Simulation summary

trigonal Fr2Au intermetallic in P-3m1, (01-12) slab; r2SCAN+rVV10; E_surf 0.15 J/m²
orthorhombic In6As2Se5S in Pmm2; a search for surface states (r2SCAN+rVV10); computed band gap at the surface 0.76 eV
monoclinic Na2HSiTe3O12F in Cm; HSEsol; computed smallest direct band-gap energy E_g,dir 3.23 eV; computed E_g (with SOC) 3.02 eV; D_calc 4.72 g cm⁻³; formation energy with respect to competing phases 24 meV/atom
rhombohedral magnesium indium telluride in R-3m; r2SCAN+rVV10; heat of formation -0.60 eV per atom
Cs4HfSeS3 in P-43n; r2SCAN+rVV10; hole self-trapping energy 0.35 eV; hole polaron level depth (ε_pol − E_VBM) 0.97 eV
hexagonal Ta4PtZn2 intermetallic in P6/mmm; r2SCAN; modulus of rigidity (G) 111 GPa; Young modulus 284 GPa
orthorhombic Zr8AgAl2Pb4N4 in Pmm2; r2SCAN; heat of formation -0.92 eV per atom
Al2SbAs in R3m; G0W0 from r2SCAN (with r2SCAN's spin-orbit coupling added); computed lowest direct energy gap at the G0W0 level including spin–orbit interaction 1.29 eV; computed ΔE_g (direct minus fundamental, SOC-corrected G0W0) 0.00 eV
hexagonal Ti2CBi in P6_3/mmc, (0001) slab; r2SCAN+rVV10; vacuum work function 4.94 eV
Zn2Al2Se5 in P21; HSEsol; magnetic moment 0.00 Bohr magnetons per atom
cubic Au3GaAl8 intermetallic in Pm-3m, interstitial H (H_{i}); revTPSS; change in total magnetization of the cell upon insertion of one H atom 0.00 Bohr magnetons
Zr2IrAl3 in P63/mmc; r2SCAN; √⟨v_F²⟩ 3.54 10⁵ m/s; plasma energy along the a direction 2.18 eV; ħω_p,b 2.18 eV; plasma frequency along the c axis 4.40 eV
Bi12In19IrO48 in R-3; HSEsol; atomic volume 14.2 Å^3/atom
monoclinic IrSiS in P2_1/c; r2SCAN; magnetic moment 0.00 Bohr magnetons per atom
AgCu2TaSe4 in Pma2; r2SCAN; compression modulus 31 GPa
monoclinic manganese germanide Mn7Ge4 in Cm; r2SCAN; modulus of rigidity (G) 42 GPa; Young modulus 105 GPa
Rb2Ti30Mo6N39 in P-31m; r2SCAN; atomic volume 10.2 Å^3/atom
tetragonal yttrium zirconium nitride YZr8N9 in I4/mmm; r2SCAN; compression modulus 251 GPa
cubic iron cobalt silicide FeCoSi2 in Fm-3m; r2SCAN; maximum atomic magnetic moment μ_max 0.89 Bohr magnetons; μ_0M 0.34 T; absolute value of the spin polarization at E_F 68 %; E(lowest non-FM order) − E(FM) 16 meV per magnetic atom
alpha-Al2O3 in R-3c, (11-23) surface; r2SCAN+U; E_surf 2.16 J/m²; vs lab value: Al2O3 (R-3c): mean surface energy = 1 J/m² (from equilibrium with liquid nickel, sessile drop)
tetragonal VCu intermetallic in P4/nmm, (102) slab; r2SCAN; E_surf 2.18 J/m²
tetragonal Hf3Os4Ga2 intermetallic in I4/mmm; r2SCAN; modulus of rigidity (G) 135 GPa; Young modulus 338 GPa
BaFeO2F in P3121, ion: H, by: interstitial, directions: 3; HSE06 (on a learned potential's structures, which DFT didn't relax again where its forces were small, with any size correction from that potential's own relaxations, and in HSE06's lattice); HSE06 3D percolation barrier for interstitial H migration 0.51 eV
orthorhombic Na2B4N5H in Pnma; HSE06; computed band gap 4.03 eV